We ran DD-PBE0 on HSE06 geometries on W on Ga's site in β-Ga2O3 (C2/m) (charge 0, spin 3/2, on the Ga site with 6 O at a mean 2.00 Å, about Cs symmetry, nucleus: Ga with 4 O at 1.83 to 1.86 Å, 3.36 Å from the atom with the most spin, mean of 2 alike) (remark: the isotropic part lacks core polarization) and found that its Fermi contact term for ⁶⁹Ga is 24.0 MHz and its anisotropic part (A∥ − a<sub>iso</sub>)/2 of the ⁶⁹Ga hyperfine interaction is 0.88 MHz. We ran HSE06 hybrid DFT on the cadmium-cadmium pair (CdGa–CdGa) in alpha-gallium nitride (charge +1, spin 3/2, about C1 symmetry, nucleus: Ga with 4 N at 1.90 to 1.96 Å, 4.09 Å from the atom with the most spin) (remark: the isotropic part lacks core polarization) and found that its Fermi contact term for ⁶⁹Ga is -33.3 MHz and its anisotropic part (A∥ − a<sub>iso</sub>)/2 of the ⁶⁹Ga hyperfine interaction is 0.97 MHz.